Computed values

[DFT-r2SCAN] NbVCr (#74): shear modulus = 83 GPa, Young's modulus (Y) = 218 GPa
[DFT-r2SCAN] MgIrZn2 (#63): shear modulus = 26 GPa, Young's modulus (Y) = 71 GPa